Simulation summary

With DFT (r2SCAN), we obtain for P solute at the Σ5(310)[001] STGB in fcc Cu (on a Cu site at a distance of 1.1 Å from the grain boundary plane, 1 solute atom per 0.81 nm² of boundary) (remark: this method missed its lab check) a segregation energy from substitutional solution in bulk copper (negative when the solute is bound) of -0.76 eV.